Simulation summary

At the r2SCAN+rVV10 level, Ag2Te2S (C2/m, No. 12) shows a density of 6.25 g cm⁻³, an energy relative to competing phases of 72 meV atom⁻¹, an atomisation energy per atom of 2.88 eV per atom and a total density of states (TDOS) at EF of 0.38 per eV per atom.

At the perturbation theory for the dielectric response (r2SCAN) level, K2TeOF4 (Cmcm) shows an ε∞ (polaron model input) of 2.36.

According to r2SCAN+rVV10, the (401) Sb3Te2S2 surface (C2/m, No. 12) has a surface formation energy of 0.3 J m-2.

At the r2SCAN+rVV10 level, the (101) Na8Cd surface (I4/mmm, No. 139) shows a workfunction of 2.7 eV.

At the r2SCAN level, TiSnO4 (P-421m, No. 113) shows an E_form of -2.6 eV per atom.

According to HSE06, Al2GeO4F2 (Pnma) has a calculated minimum vertical gap between the valence and conduction bands of 6.48 eV, a bandgap calculated with spin–orbit coupling (SOC) of 6.48 eV, a density of 4.14 g cm⁻³ and an energy relative to competing phases of -53 meV atom⁻¹.

According to r2SCAN+rVV10, PdPb2 (I4/mcm, No. 140) has a Drude plasma frequency for E ∥ a of 5.80 eV, an ωp (E ∥ b) of 5.80 eV, a plasma frequency along the c axis of 5.49 eV and a highest Drude plasma frequency along any direction of 5.80 eV.

At the r2SCAN level, LiMgCr4Se8 (F-43m, No. 216) shows a net magnetization of 0.8 μB/atom.

Experimentally, Zn3O(SO4)2 (phase not stated) has a formation enthalpy of -2320.4 kJ/mol (298 K). According to r2SCAN, Zn3O(SO4)2 (P21/m) has an E_form of -1.6 eV per atom.

According to r2SCAN+U, CaVSi2O6 (C2/c) (remark: without scattering by spins) has a lattice thermal conductivity along the a axis at 300 K from the Boltzmann transport equation with r2SCAN+U of 7.03 W/(m K), a r2SCAN+U phonon thermal conductivity in the b direction at 300 K from the Boltzmann transport equation of 6.32 W/(m K), a κph ∥ c (300 K, BTE, r2SCAN with Hubbard U) of 10.73 W/(m K), a maximum directional κL at 300 K from the r2SCAN+U phonon Boltzmann transport equation of 10.87 W/(m K) and an average κL at 300 K without isotope scattering (r2SCAN+U, phonon BTE) of 8.11 W/(m K).

At the HSE06 level, beta-HfMo2O8 (C2/c, No. 15) shows a calculated band-gap energy of 4.4 eV.

At the G0W0 from r2SCAN (with r2SCAN's spin-orbit coupling added) level, Sb3AsS6 (Pmc21, No. 26) shows a calculated direct QP gap (G₀W₀+SOC) of 1.51 eV and a calculated energy of the minimum direct gap above Eg in G₀W₀ with SO coupling of 0.03 eV.

According to r2SCAN with independent particles and HSE06's gap, at 532 nm, MgGa2GeN4 (I-42m) (gap: HSE06, wavelength: 532, thickness: 500) has a refractive index n at 532 nm (below the direct band gap) of 2.26 and a birefringence Δn at 532 nm for a photon energy below the direct gap of 0.021.

According to r2SCAN, RaGeO3 (R-3m) has a phonon thermal conductivity κph in the direction where it is highest, from the Boltzmann equation with r2SCAN at 300 K of 4.76 W/(m K).

According to r2SCAN, BeZnSn2Sb4 (I-4, No. 82) has a net magnetization of 0.0 μB/atom.

At the r2SCAN+rVV10 level, the (001) Sr4As2O surface (I4/mmm, No. 139) shows an IP of 3.2 eV.

According to r2SCAN, GdCo3B2 (P6/mmm) has a density of 9.06 g cm⁻³, an energy relative to competing phases of 36 meV atom⁻¹, an atomisation energy per atom of 5.47 eV per atom and a total density of states (TDOS) at EF of 0.34 per eV per atom.

At the GW (G0W0 from r2SCAN) level, In2TiO5 (Pnma, No. 62) (start: r²SCAN) shows a calculated band-gap energy of 3.9 eV.

Measurements on LaAlO3 (R-3c) find a density of 6.532 g/cm³ (perovskite, from unit-cell volume). At the r2SCAN+rVV10 level, rhombohedral LaAlO3 (R-3c) shows a density of 6.56 g cm⁻³, an energy relative to competing phases of -104 meV atom⁻¹ and an atomisation energy per atom of 7.00 eV per atom.

According to Meep, on r2SCAN with the gap of HSE06, CdMn2O4 (I41/amd, No. 141) has an extinction ratio of the wire grid at 248 nm of 11.2 dB and a wire-grid transmittance T at λ = 248 nm of 67 %.

According to r2SCAN, HoFeCoGe2 (I-4m2, No. 119) has an E_form of -0.5 eV per atom.

At the an independent-particle absorption spectrum (r2SCAN, shifted to PBE0's gap) level, ZrSnO4 (Cmmm) (gap: own, wavelength: 589, thickness: 500) shows a calculated blueshift of the optical absorption onset from the electronic band gap of 0.71 eV, an index of refraction n for 589 nm light of 1.97 and a Δn at 589 nm of 0.114.

According to Boltzmann equation in the hybrid HSE06, Zn2GeSiP4 (I-4) has a coherence (tunnelling) conductivity normalised to total κL at 300 K (HSE06 + BTE) of 0.29 %, a κL anisotropy (max/min) at 300 K from the HSE06 phonon BTE of 1.00, a lattice contribution to the thermal conductivity at 300 K, minimized over direction (Boltzmann equation, HSE06 hybrid functional) of 30.05 W/(m K), an average fractional linewidth Γ/ω at T = 300 K from the HSE06 phonon BTE of 0.73 % and an average lattice thermal conductivity at 300 K (HSE06) of 30.1 W/(m K).

At the r2SCAN, from the Fermi surface level, C49 ZrSi2 shows a mean plasma energy ħω_p of 3.73 eV.